First-principles data

Within PBEsol, calcium- and zirconium-codoped wurtzite AlN, with 16.7% and 16.7% of cation sites occupied, respectively ((0001) film, equibiaxial strain 0%, one SQS realization (Al<sub>32</sub>Ca<sub>8</sub>Zr<sub>8</sub>N<sub>48</sub>), single polarization domain) (remark: not checked against measurements) is found to have a piezoelectric coefficient e<sub>33</sub> of 1.93 C m⁻², a piezoelectric coefficient e<sub>31</sub> of -0.75 C m⁻², a piezoelectric coefficient e<sub>15</sub> of -0.34 C m⁻² and an e<sub>31</sub>,f of -1.85 C m⁻².

Within LDA, polar o-Hf<sub>0.5</sub>Zr<sub>0.5</sub>O<sub>2</sub> with 3.12% of the cations replaced by Sr and 1.56% of the O sites left vacant as compensation (film orientation (001), biaxial strain -2%, alloy model: one Zr<sub>16</sub>Hf<sub>15</sub>SrO<sub>63</sub> SQS, domain state: single, tensor axes: 1 = long axis, 3 = P direction from the fluorite reference) (remark: not checked against measurements) is found to have a piezoelectric coefficient e<sub>33</sub> of -1.16 C m⁻², a piezoelectric coefficient e<sub>31</sub> of -0.49 C m⁻², a piezoelectric coefficient e<sub>32</sub> of -1.78 C m⁻², a piezoelectric coefficient e<sub>15</sub> of 0.02 C m⁻² and a piezoelectric coefficient e<sub>24</sub> of 0.80 C m⁻².

Within r2SCAN, magnesium- and zirconium-codoped wurtzite AlN, with 16.7% and 16.7% of cation sites occupied, respectively ((0001) film, equibiaxial strain -1%, one SQS realization (Al<sub>32</sub>Mg<sub>8</sub>Zr<sub>8</sub>N<sub>48</sub>), single polarization domain) (remark: not checked against measurements) is found to have a piezoelectric coefficient e<sub>33</sub> of 2.00 C m⁻², a piezoelectric coefficient e<sub>31</sub> of -0.70 C m⁻², a piezoelectric coefficient e<sub>15</sub> of -0.37 C m⁻² and an e<sub>31</sub>,f of -1.63 C m⁻².

Within HSE06, wurtzite Al<sub>0.75</sub>Sc<sub>0.25</sub>N alloyed with Ga at 16.7% of the cation sites (unstressed single-domain crystal, disorder represented by a single Al<sub>28</sub>Sc<sub>12</sub>Ga<sub>8</sub>N<sub>48</sub> quasirandom cell) (remark: not checked against measurements) is found to have a piezoelectric coefficient e<sub>33</sub> of 2.02 C m⁻², a piezoelectric coefficient e<sub>31</sub> of -0.66 C m⁻², a piezoelectric coefficient e<sub>15</sub> of -0.27 C m⁻² and an e<sub>31</sub>,f of -1.65 C m⁻².

Within r2SCAN+rVV10, polar orthorhombic (Pca21) HfO<sub>2</sub> with Ti on 3.12% of the cation sites (σ = 0, Hf<sub>31</sub>TiO<sub>64</sub> SQS (one configuration), monodomain, direction 1 = longest axis, direction 3 = +P defined from the fluorite structure) (remark: not checked against measurements) is found to have a piezoelectric coefficient e<sub>33</sub> of -1.47 C m⁻², a piezoelectric coefficient e<sub>31</sub> of -1.85 C m⁻², a piezoelectric coefficient e<sub>32</sub> of -1.59 C m⁻², a piezoelectric coefficient e<sub>15</sub> of -0.31 C m⁻² and a piezoelectric coefficient e<sub>24</sub> of 0.65 C m⁻².

polar o-HfO<sub>2</sub> with 6.25% of the cations replaced by Gd and 1.56% of the O sites left vacant as compensation (film orientation (111), biaxial strain -3%, alloy model: one Hf<sub>30</sub>Gd<sub>2</sub>O<sub>63</sub> SQS, domain state: single, tensor axes: 1 = long axis, 3 = P direction from the fluorite reference) was studied in r2SCAN+rVV10 (remark: not checked against measurements), where its piezoelectric coefficient e<sub>33</sub> equals -2.07 C m⁻², its piezoelectric coefficient e<sub>31</sub> equals -0.87 C m⁻², its piezoelectric coefficient e<sub>32</sub> equals -1.66 C m⁻², its piezoelectric coefficient e<sub>15</sub> equals -0.09 C m⁻² and its piezoelectric coefficient e<sub>24</sub> equals 0.77 C m⁻².

Within PBEsol, wurtzite ZnO alloyed with Ca at 16.7% of the cation sites (unstressed single-domain crystal, disorder represented by a single Zn<sub>40</sub>Ca<sub>8</sub>O<sub>48</sub> quasirandom cell) (remark: not checked against measurements) is found to have a piezoelectric coefficient e<sub>33</sub> of 1.49 C m⁻², a piezoelectric coefficient e<sub>31</sub> of -0.62 C m⁻², a piezoelectric coefficient e<sub>15</sub> of -0.44 C m⁻² and an e<sub>31</sub>,f of -1.60 C m⁻².

wurtzite-phase AlN in which 12.5% of the cations are replaced by magnesium and 12.5% by zirconium, with the substituents filling entire cation columns along the polar axis (Al<sub>36</sub>Mg<sub>6</sub>Zr<sub>6</sub>N<sub>48</sub> periodic cell, no epitaxial constraint, relaxed lattice, free of domain walls) was studied in LDA (remark: not checked against measurements), where its piezoelectric coefficient e<sub>33</sub> equals 2.17 C m⁻², its piezoelectric coefficient e<sub>31</sub> equals -0.78 C m⁻², its piezoelectric coefficient e<sub>15</sub> equals -0.33 C m⁻² and its e<sub>31</sub>,f equals -1.72 C m⁻².